PBE0-D3(BJ) predicts that the gas-phase reaction Ni(CO)3(NCMe) → Ni(CO)3 + MeCN (NCMe: acetonitrile) has a d(Ni-N) to the leaving ligand in the reactant of 1.955 angstrom, a total Mayer-Wiberg bond order to the leaving ligand of 0.23, a compliance-based force constant of the bond that breaks of 104 N/m, a QTAIM charge of the leaving ligand in the reactant of 0.01 e and a D_e (frozen fragment geometries) of 95 kJ mol⁻¹.